DFT (r2SCAN) predicts that Co2NiSb3 (space group P63/mcm) (remark: the magnetic order is undecided) has a magnetic moment of 0.00 μB/atom.
r2SCAN0 gives Lu5MgO18Sc5Si (space group Cm) a magnetic moment of 0.00 μB/atom.
the study of a defect in DD-RSH-CAM (with r2SCAN's lattice and size correction) predicts that the H interstitial in Na8O6Sn (space group R-3) has an interstitial hydrogen's donor level below the conduction-band bottom, by DD-RSH-CAM of 1.00 eV, a defect's acceptor level by DD-RSH-CAM, above the valence-band top of 4.55 eV, a defect's deepest level by DD-RSH-CAM, from the nearer band edge of 1.00 eV and a formation energy of interstitial H⁺ at the valence-band top, from H2 gas, by DD-RSH-CAM of -3.65 eV.
DFT (r2SCAN) gives CuLi6Pt2 (space group R-3m) a magnetic moment of 0.00 μB/atom.
r2SCAN+rVV10 gives NbRbSSe (space group P6_3mc) a bulk modulus of 71 GPa.
DFT (r2SCAN) predicts that NdPbPt (space group P-62m) has a bulk modulus of 99 GPa.
DFT (r2SCAN) predicts that the (010) surface of MgHf2N3 (space group Pnma) has a work function of 2.16 eV.
RPBE predicts that the (112) surface of Ta2Ga5Al (space group P-4m2) has an adsorption energy of C by RPBE of 2.01 eV.
the study of adsorption in HSE06 (starting from r2SCAN's structures) gives the KNb8O14(0001) surface (space group P-3m1) an adsorption energy of NH3 by HSE06 of -1.15 eV.
DFT (r2SCAN) gives MnN8U4 (space group I4/mmm) a theoretical band gap of 0.00 eV.
r2SCAN+rVV10 predicts that Ge4MgNi8Zn11 (space group Cm) has a theoretical band gap of 0.00 eV.
DFT (r2SCAN) predicts that the marcasite-type ruthenium diantimonide(101) surface (remark: on (101), nearest to Ru) has a barrier to splitting gaseous H2 in r2SCAN of 0 eV.
hybrid DFT (HSE06) predicts that Tl(OH)F2·H2O (space group Cm) has a theoretical least direct gap of 4.42 eV.
DFT (r2SCAN) gives silver potassium carbonate (KAgCO3) (space group Ibca) (remark: no self-trapped carrier was found) a hole self-trapping energy of 0.00 eV.
hybrid DFT (HSE06) gives Ge7O48Ti16W (space group P222) a theoretical band gap of 1.37 eV.
r2SCAN+rVV10 predicts that the AsO5P(100) surface (space group C2/c) has a surface energy of 1.08 J/m2.